In4NP2As in No. 121 was studied in PET-OMat-S (machine-learned potential), where its formation energy from the elements equals -0.1 eV atom⁻¹.

AlAgY in No. 189 was studied in PET-OMat-S (machine-learned potential), where its formation energy from the elements equals -0.4 eV atom⁻¹.